{"formula": "Sc(SCN)S", "sg": "Pmmn", "xc": "r2SCAN+rVV10", "density [g/cm3]": 2.00, "signed distance to the hull of all other phases (positive above) [meV per atom]": 178, "E_coh [eV atom⁻¹]": 5.51}
{"formula": "KNa3(SO4)2", "sg": "P-3m1", "xc": "r2SCAN+rVV10", "density [g/cm3]": 2.80, "signed distance to the hull of all other phases (positive above) [meV per atom]": 18, "E_coh [eV atom⁻¹]": 4.39}